Calculated properties

Within r2SCAN, InKO$_{2}$ [P6$_{3}$/mmc, #194] is found to have a volume per atom of 14.5 Å³/atom.

Within PBEsol, LaYInGa [P4mm] is found to have a volume per atom of 25.5 Å³/atom.

InGaSSe [Cm] (-1.5% biaxial strain in the (001) plane) was studied in r2SCAN+D3(BJ), where its volume per atom equals 23.9 Å³/atom.

AlZnCuCo [Cmm2, #35] was studied in HSE06 (remark: doubtful), where its volume per atom equals 12.9 Å³/atom.